{"compound": "(101) surface of α-cristobalite SiO₂ with a single-silanol density of 4.9 nm⁻²", "system": "C atom (in C6H19GaHfN3O2; bonded to 3 H and N; one of 6 alike) of the adsorbed product of the step Ga-O-H* + Hf(NMe2)4 → Ga-O-Hf(NMe2)3* + HNMe2 (earlier: GaMe3 binds at O-H and loses Me as CH4, then H2O replaces the grafted group's Me with OH, releasing CH4 (twice)), adsorbed at a surface density of 0.61 × 10¹⁴ per cm²", "method": "HSE06 ΔSCF on r2SCAN+rVV10 geometries", "remark": "not checked against measurements; the product may have lower forms", "C 1s core-level shift (CLS) vs. C bonded to 3 H and N in gas-phase TDMAH, averaged over 8 such atoms [eV]": 0.27}
{"compound": "hydroxylated monoclinic ZrO₂ (-111) facet with 4.5 μ-OH groups per nm²", "system": "C atom (bonded to 3 H and N; one of 4 alike) of intact adsorbed Hf(NEtMe)4, adsorbed at a surface density of 0.75 × 10¹⁴ per cm²", "method": "r2SCAN ΔSCF on r2SCAN+rVV10 geometries", "remark": "not checked against measurements; at best metastable, as a reacted form is lower; a bond of the surface opens", "C 1s core-level shift (CLS) vs. C bonded to 3 H and N in gas-phase TEMAH, averaged over 4 such atoms [eV]": -1.21, "ΔEIS(C 1s) relative to C bonded to 3 H and N in gaseous Hf(NEtMe)4, averaged over 4 such atoms [eV]": -0.09, "final-state (screening) contribution to the C 1s core-level shift relative to C bonded to 3 H and N in gaseous Hf(NEtMe)4, a mean over 4 such atoms [eV]": -1.12}
{"compound": "β-Si₃N₄ (0001) facet functionalized with OH at 6.0/nm² and NH at 6.0/nm²", "system": "C atom (bonded to 3 H and Al; one of 3 alike) of intact adsorbed AlMe3, adsorbed at a surface density of 0.67 × 10¹⁴ per cm²", "method": "PBEsol ΔSCF on r2SCAN+rVV10 geometries", "remark": "not checked against measurements; the surface is metastable, as it has a lower form", "C 1s binding energy shift relative to C bonded to 3 H and Al in gas-phase trimethylaluminum [eV]": -0.99}
{"compound": "(2×1)-reconstructed Si(100) surface with each dimer atom capped by one F", "system": "C atom (in C6H15O3Si; bonded to 3 H and C; one of 3 alike) of reacted Si(OEt)4 (split into C6H15FO3Si (with F from the slab, with no bond to the surface) and C2H5O (on Si)), adsorbed at a surface density of 0.85 × 10¹⁴ per cm²", "method": "r2SCAN ΔSCF on r2SCAN+rVV10 geometries", "remark": "not checked against measurements; other products may be lower", "C 1s chemical shift with respect to C bonded to 3 H and C in tetraethoxysilane vapor [eV]": -0.17, "initial-state part of the C 1s shift (relative to C bonded to 3 H and C in gaseous Si(OEt)4) [eV]": 0.81, "final-state (screening) part of the C 1s shift (relative to C bonded to 3 H and C in gaseous Si(OEt)4) [eV]": -0.98}
{"compound": "clean Ru(0001) surface", "system": "C atom (in C5H4; bonded to H and 2 C, and to Ru of the surface; C-C 1.47 to 1.48 Å, C-surface Ru 2.10 Å; one of 2 alike) of the adsorbed product of the step C5H5* → C5H4* + H* (earlier: Cp is adsorbed alone), adsorbed at a surface density of 0.99 × 10¹⁴ per cm²", "method": "PBEsol ΔSCF on r2SCAN+rVV10 geometries", "remark": "not checked against measurements; the product may have lower forms", "core-level C 1s binding-energy shift (relative to C bonded to H and 2 C in gaseous CpH, C-C 1.35 to 1.46 Å, after adding the adsorbate-free surface's work function) [eV]": -1.45}
{"compound": "distorted cubic TaN(100) without adsorbates", "system": "C atom (bonded to 2 H and C, and to Ta of the surface; one of 2 alike) of intact adsorbed C2H4, adsorbed at a surface density of 0.65 × 10¹⁴ per cm²", "method": "r2SCAN ΔSCF on r2SCAN+rVV10 geometries", "remark": "not checked against measurements; the thin slab distorts; the surface is metastable, as it has a lower form; the slab is probably too thin, so it may be 0.4 eV off", "C 1s binding energy shift with respect to C bound to 2 H and another C in gaseous C₂H₄ (adsorbate-free surface's work function added) [eV]": -4.37, "initial-state component of the C 1s binding-energy shift with respect to C bonded to 2 H and another C in the free C₂H₄ molecule (vacuum-referenced by adding the adsorbate-free surface's work function) [eV]": -1.29, "C 1s binding-energy shift due to final-state screening (relative to C with bonds to 2 H and C in C₂H₄ vapour, after adding the adsorbate-free surface's work function) [eV]": -3.08}
{"compound": "bare anatase-phase TiO₂ (101) substrate", "system": "C atom (bonded to 3 H and C) of intact adsorbed EtOH, adsorbed at a surface density of 0.86 × 10¹⁴ per cm²", "method": "PBEsol ΔSCF on r2SCAN+rVV10 geometries", "remark": "not checked against measurements", "core-level shift of C 1s with respect to the C bonded to 3 H and C in gaseous ethanol [eV]": -0.40}
{"compound": "clean Rh(111) surface", "system": "C atom (in C6H18HfN3; bonded to 3 H and N; C-N 1.45 Å) of the adsorbed product of the step Hf(NMe2)4 → Hf(NMe2)3* + NMe2*, adsorbed at a surface density of 1.01 × 10¹⁴ per cm²", "method": "RPBE ΔSCF on r2SCAN+rVV10 geometries", "remark": "not checked against measurements; the product may have lower forms; the hole is probably overscreened in this small cell", "core-level C 1s binding-energy shift (relative to C bonded to 3 H and N in gaseous Hf(NMe2)4, a mean over 8 such atoms, after adding the adsorbate-free surface's work function) [eV]": -0.27}
{"compound": "(111)-oriented bixbyite Y₂O₃ with a bare surface", "system": "C atom (in C3H9Si; bonded to 3 H and Si; one of 2 alike) of reacted SiMe3Cl (split into C3H9Si (on O and Y) and Cl (on Y)), adsorbed at a surface density of 0.52 × 10¹⁴ per cm²", "method": "PBEsol ΔSCF on r2SCAN+rVV10 geometries", "remark": "not checked against measurements; other products may be lower", "C 1s core-level shift with respect to C bound to 3 H and Si in gaseous trimethylchlorosilane [eV]": -1.26}
{"compound": "amorphous Al2O3 with 7.2 OH per nm²", "system": "C atom (in a molecule with no bond to the surface; bonded to 2 H, C and Ru; one of 2 alike) of intact adsorbed (2,4-dimethylpentadienyl)(ethylcyclopentadienyl)ruthenium, coverage 0.90 per nm²", "method": "r2SCAN ΔSCF on r2SCAN+rVV10 geometries", "remark": "not checked against measurements; one small patch, and a learned potential made the glass; the surface is metastable, as it has a lower form", "core-level C 1s binding-energy shift (relative to C bonded to 2 H, C and Ru in gaseous Ru(EtCp)(dmpd)) [eV]": -0.25, "initial-state part of the C 1s shift (relative to C bonded to 2 H, C and Ru in gaseous Ru(EtCp)(dmpd)) [eV]": 0.43, "final-state (screening) part of the C 1s shift (relative to C bonded to 2 H, C and Ru in gaseous Ru(EtCp)(dmpd)) [eV]": -0.68}
{"compound": "fluorine-terminated m-HfO₂(001) with a bridging F density of 7.6 nm⁻²", "system": "C atom (bonded to 3 F and C; C-F 1.33 to 1.37 Å, C-C 1.52 Å) of intact adsorbed hexafluoroacetylacetone (enol), adsorbed at a surface density of 0.95 × 10¹⁴ per cm²", "method": "r2SCAN ΔSCF on r2SCAN+rVV10 geometries", "remark": "not checked against measurements; one of several forms of this termination; the surface is metastable, as it has a lower form; at best metastable, as a reacted form is lower", "C 1s binding energy shift relative to gas-phase Hhfac (C bonded to 3 F and C, at 1.32, 1.34, 1.35 and 1.54 Å from its heavy neighbors) [eV]": -1.12, "initial-state part of the C 1s shift (relative to C bonded to 3 F and C in gaseous Hhfac, 1.32, 1.34, 1.35 and 1.54 Å from its heavy neighbours) [eV]": -0.06, "final-state (screening) part of the C 1s shift (relative to C bonded to 3 F and C in gaseous Hhfac, 1.32, 1.34, 1.35 and 1.54 Å from its heavy neighbours) [eV]": -1.06}
{"compound": "pristine RuAl(110)", "system": "C atom (in C14H17Ru; bonded to H, 2 C and Ru, and to Ru of the surface) of reacted Ru(EtCp)2 (split into C14H17Ru (on Al and Ru) and H (on Ru)), adsorbed at a surface density of 1.00 × 10¹⁴ per cm²", "method": "r2SCAN ΔSCF on r2SCAN+rVV10 geometries", "remark": "not checked against measurements; other products may be lower", "core-level C 1s binding-energy shift (relative to C bonded to H, 2 C and Ru in gaseous Ru(EtCp)2, the lower in binding energy of 2 such, after adding the adsorbate-free surface's work function) [eV]": -0.61, "initial-state part of the C 1s shift (relative to C bonded to H, 2 C and Ru in gaseous Ru(EtCp)2, the lower in binding energy of 2 such, after adding the adsorbate-free surface's work function) [eV]": 1.91, "final-state (screening) part of the C 1s shift (relative to C bonded to H, 2 C and Ru in gaseous Ru(EtCp)2, the lower in binding energy of 2 such, after adding the adsorbate-free surface's work function) [eV]": -2.52}
{"compound": "unterminated 4H-SiC(11-20) surface", "system": "C atom (bonded to 3 H and C) of intact adsorbed EtSH, adsorbed at a surface density of 0.93 × 10¹⁴ per cm²", "method": "PBEsol ΔSCF on r2SCAN+rVV10 geometries", "remark": "not checked against measurements; at best metastable, as a reacted form is lower", "C 1s core-level shift vs. C bonded to 3 H and C in gaseous EtSH [eV]": -0.31}
{"compound": "pristine InP(110)", "system": "C atom (in C2H5Zn; bonded to 3 H and C) of the adsorbed product of the step ZnEt2 → ZnEt* + Et*, adsorbed at a surface density of 0.68 × 10¹⁴ per cm²", "method": "PBEsol ΔSCF on r2SCAN+rVV10 geometries", "remark": "not checked against measurements; the product may have lower forms", "ΔBE(C 1s) relative to the C bonded to 3 H and C in gaseous diethylzinc [eV]": -0.79}
{"compound": "Mo(110), with half a layer of O in threefold hollows (2×1)", "system": "C atom (bonded to H, 2 C and Zr; one of 5 alike) of intact adsorbed ZrCp(NMe2)3, coverage 0.89 per nm²", "method": "r2SCAN ΔSCF on r2SCAN+rVV10 geometries", "remark": "not checked against measurements; at best metastable, as a reacted form is lower; a charge-transfer final state, so the main line may lie higher", "core-level C 1s binding-energy shift (relative to C bonded to H, 2 C and Zr in gaseous ZrCp(NMe2)3, after adding the adsorbate-free surface's work function) [eV]": 0.16}
{"compound": "clean Cu(100) surface", "system": "C atom (bonded to O and Mo; one of 4 alike) of intact adsorbed Mo(CO)6, adsorbed at a surface density of 0.99 × 10¹⁴ per cm²", "method": "r2SCAN ΔSCF on r2SCAN+rVV10 geometries", "remark": "not checked against measurements; at best metastable, as a reacted form is lower", "C 1s core-level shift (work function of the adsorbate-free surface added) with respect to C bound to O and Mo in gaseous molybdenum hexacarbonyl [eV]": -2.64, "initial-state part of the C 1s shift (relative to C bonded to O and Mo in gaseous hexacarbonylmolybdenum, after adding the adsorbate-free surface's work function) [eV]": 0.17, "final-state (screening) part of the C 1s shift (relative to C bonded to O and Mo in gaseous hexacarbonylmolybdenum, after adding the adsorbate-free surface's work function) [eV]": -2.81}
{"compound": "pristine TiN(100)", "system": "C atom (bonded to H, 2 C and Co) of intact adsorbed CoCp(CO)2, adsorbed at a surface density of 0.86 × 10¹⁴ per cm²", "method": "RPBE ΔSCF on r2SCAN+rVV10 geometries", "remark": "not checked against measurements; partly dissociated, with a bond stretched by over 18%", "core-level C 1s binding-energy shift (relative to C bonded to H, 2 C and Co in gaseous CoCp(CO)2, after adding the adsorbate-free surface's work function) [eV]": -3.73}
{"compound": "SiO₂ on the (0001) and (000-1) surfaces of 4H-SiC", "system": "C atom (bonded to 1 C at 1.51 Å and 3 Si at 1.94 to 1.98 Å; 1.6 Å from the defect's centre; 6.3 Å into the 4H-SiC from the interface at the Si face (0001) of 4H-SiC) at a Si vacancy (charge +2; 5.8 Å into the 4H-SiC from the interface at the Si face (0001) of 4H-SiC) in a stack", "method": "PBEsol ΔSCF on HSE06 geometries", "remark": "atoms' shifts narrowly missed their lab check; one small model of the interface; atoms move off their sites", "C 1s CLS vs. the same atom with the defect absent [eV]": 1.68, "initial-state contribution to the C 1s core-level shift relative to the same atom without the defect [eV]": 1.86, "final-state (screening) contribution to the C 1s binding energy shift relative to the same atom in the defect-free structure [eV]": -0.18}
{"compound": "C", "space_group": "Fd-3m", "system": "Ge on C's site next to Mg on C's site, charge 0, atom: C with 3 C at 1.48 to 1.63 Å, 1 Mg at 1.83 Å and 1 Ge at 2.33 Å, 1.8 Å from the defect", "method": "HSE06 ΔSCF on r2SCAN geometries", "remark": "such values missed their lab check; one k-point can split like atoms by about 0.3 eV", "binding-energy shift of the C 1s photoemission peak from its position in the defect-free material [eV]": -1.89}
{"compound": "clean Ir(111) surface", "system": "C atom (in C14H17Ru; bonded to H, 2 C and Ru; one of 4 alike) of reacted Ru(EtCp)2 (split into C14H17Ru (on Ir) and H (on Ir)), adsorbed at a surface density of 0.98 × 10¹⁴ per cm²", "method": "PBEsol ΔSCF on r2SCAN+rVV10 geometries", "remark": "not checked against measurements; other products may be lower; a charge-transfer final state, so the main line may lie higher", "core-level C 1s binding-energy shift (relative to C bonded to H, 2 C and Ru in gaseous Ru(EtCp)2, a mean over 8 such atoms, after adding the adsorbate-free surface's work function) [eV]": 0.31}